Simulation summary

formula & symmetry & case & theory & remark & result \\
\hline
La$_2$Au$_3$Al$_4$Ge & P-4m2, tetragonal & neutral native La interstitial (La$_{\mathrm{i}}$), 30-atom supercell, elemental reference states & r2SCAN+D3(BJ)+SOC & doubtful: it includes the strain energy of another functional's geometry & formation energy 2.9 eV \\
Li$_8$Pb$_3$ & C2/m, monoclinic & - & r²SCAN & - & lattice constant a 8.211 Å; lattice constant b 4.742 Å; lattice constant c 11.01 Å; density 5.412 g/cm³; mean distance to the nearest neighbour 2.854 Å; β of the conventional cell 104.2 ° \\
SrNi6P2 & P4/mmm & neutral Ni vacancy (12-fold site), 36-atom cell & r²SCAN & - & mean outward shift of the defect site's first shell of neighbours -0.055 Å; largest shift of a host atom 0.137 Å \\
GaAl$_5$N$_5$P & R3, rhombohedral & B-on-Al substitution (B$_{\mathrm{Al}}$) (site 1 of 3), sublattice concentration 1/10 & MACE-MPA-0+D3(BJ) (machine-learned potential) & - & substitution energy 2.0 eV \\
VCr4Ir5 & P4/mmm & - & vdW-DF-C09 & doubtful: it includes the strain energy of another functional's geometry & formation energy -0.3 eV per atom \\
Zn$_5$SSe$_3$Te (11-20) surface & R3m, rhombohedral & 6.0 Å thick film & MACE-MPA-0 (machine-learned potential) & - & surface energy 0.3 J/m² \\
Ba$_2$TaRuO$_6$ & P4/mmm, tetragonal & N-on-O substitution (N$_{\mathrm{O}}$) (next to 2 Ta), sublattice concentration 1/24 & GGA-PBEsol & doubtful & substitution energy 3.3 eV \\
ZrIrNiAl & F-43m & - & BEEF-vdW & - & density of states within about 0.2 eV of the Fermi level 0.669 states/eV per atom; mean Fermi velocity 3.864 10⁵ m/s \\
rhombohedral chromic chloride & - & two-dimensional crystal, 1 ML & r²SCAN & doubtful & mean electron effective mass 3.28 electron masses \\
SnPtS$_3$Te & Cm, monoclinic & As-on-Te substitution (As$_{\mathrm{Te}}$) (site 1 of 2), sublattice concentration 1/4 & HSE06+D3(BJ) & doubtful: it includes the strain energy of another functional's geometry & substitution energy 0.7 eV \\
AuGa (110) surface & Pnma, orthorhombic & 4.7 Å thick film & HSE & - & density of states within about 0.2 eV of the Fermi level 0.349 states/eV per atom \\
Mg$_6$YAg$_4$ & P-6m2, hexagonal & neutral Ag-site vacancy (V$_{\mathrm{Ag}}$) (9-fold site), 33-atom supercell, elemental reference states & PET-MAD-S 1.6 (machine-learned potential) & - & formation energy 0.7 eV \\
Mg$_2$IrZn$_2$ & C2/c, monoclinic & - & r2SCAN+SOC & - & density of states within about 0.2 eV of the Fermi level 0.367 states/eV per atom \\
Ni$_5$O$_8$ & C2/m, monoclinic & - & PBEsol+SOC & not the ground state & calculated band gap 0.0 eV \\
rhombohedral BaBiO3 & R-3 & Au substituting for Bi (site 2 of 2), 1 in 6 & HSE & doubtful & calculated widest gap near the Fermi level 0.866 eV \\
SrAl$_{12}$ & C2/m, monoclinic & Ge-on-Al substitution (Ge$_{\mathrm{Al}}$) (site 3 of 3), sublattice concentration 1/24 & BEEF-vdW & - & density of states within about 0.4 eV of the Fermi level 0.421 states/eV per atom \\
InAl2C & P63/mmc & Ga substituting for In, 1 in 8 & r²SCAN & - & lattice constant a 3.121 Å; lattice constant c 13.85 Å; mean distance from the doped site to its 12 nearest neighbours 3.059 Å; change in volume per atom -1.173 % \\
Al6AsSb5 & C2 & - & HSE & - & calculated band gap 1.7 eV \\
GdTaO4 & P2/c & Ti substituting for Ta, 12.5% Ti & GAM & - & net spin moment of the cell 55.07 μB; largest spin moment on one atom 6.765 μB \\
Fe$_2$Pt$_9$Au & P4/mmm, tetragonal & Ni-on-Pt substitution (Ni$_{\mathrm{Pt}}$) (site 3 of 4), sublattice concentration 1/36 & GGA-PBEsol & - & substitution energy 0.0 eV \\
Co$_5$CuAl$_6$ & Cmmm, orthorhombic & Mn-on-Co substitution (Mn$_{\mathrm{Co}}$) (site 3 of 3), Mn doping level: 10% & GGA-PBEsol & - & density of states within about 0.4 eV of the Fermi level 0.564 states/eV per atom; spin polarisation near the Fermi level 2.98 %; largest spin moment on one atom 0.144 μB \\
Co2AgSn4 & R-3m & (10-11) surface, 3.6 Å film & r²SCAN & - & mean distance to the nearest neighbour 2.506 Å; distance between the film's outermost nuclei 1.884 Å; shortest distance between two atoms 2.448 Å \\
Ga$_2$B$_5$P$_6$Sb & R3m, rhombohedral & neutral P-site vacancy (V$_{\mathrm{P}}$) (site 1 of 6), supercell of 42 atoms & GGA-PBEsol & doubtful: a label or description may not fit the structure that was computed & density of states within about 0.4 eV of the Fermi level 0.148 states/eV per atom \\
Si$_4$CGe$_3$ & Pmm2, orthorhombic & P-on-Si substitution (P$_{\mathrm{Si}}$) (site 8 of 8), P doping level: 12.5% & r2SCAN+SOC & - & density of states within about 0.4 eV of the Fermi level 0.097 states/eV per atom \\
Fe$_3$Pd$_5$ & P4/mmm, tetragonal & - & GGA-PBEsol & - & elastic constant C13 158.8 GPa; elastic constant C33 276.1 GPa; elastic constant C44 107.8 GPa; largest spin moment on one atom 3.063 μB; Poisson's ratio (Hill average) 0.316; longitudinal speed of sound in a polycrystal 5.345 km/s \\
Nb$_3$Hf$_2$VGeSi$_2$ & Amm2, orthorhombic & - & optPBE-vdW & doubtful: it includes the strain energy of another functional's geometry & energy of mixing from Nb3Hf3GeSi2 and Nb3V3GeSi2 in the P-62m structure 11.46 meV/atom \\
Sc$_5$Pt$_4$Sn & P4/mmm, tetragonal & - & PET-OMat-S (machine-learned potential) & - & volume 19 Å³ per atom \\
WPd2 & Immm & (100) surface, 5.5 Å film & r2SCAN+SOC & doubtful: it includes the strain energy of another functional's geometry & surface energy 2.2 J/m² \\
CdZn2STeSe & Cm & - & Stillinger-Weber (force field) & - & transverse speed of sound in a polycrystal 2.542 km/s; elastic Debye temperature 287.3 K \\
mercuric cyanamide (HgCN$_2$) & P2$_1$/c, monoclinic & Cu-on-Hg substitution (Cu$_{\mathrm{Hg}}$), sublattice concentration 1/8 & r2SCAN+rVV10 & doubtful: a label or description may not fit the structure that was computed & mean distance from the doped site to its 2 nearest neighbours 1.959 Å \\
BaLaAu$_4$ (11-20) surface & P6/mmm, hexagonal & 4.8 Å thick film & HSE & - & work function 3.8 eV \\
Cs$_4$PtO$_4$ & C2/m, monoclinic & - & GGA-PBEsol & - & density of states within about 0.2 eV of the Fermi level 1.204 states/eV per atom; shear modulus (Hill average) 12.98 GPa; Young's modulus (Hill average) 33.62 GPa; Poisson's ratio (Hill average) 0.295; longitudinal speed of sound in a polycrystal 2.679 km/s; transverse speed of sound in a polycrystal 1.445 km/s \\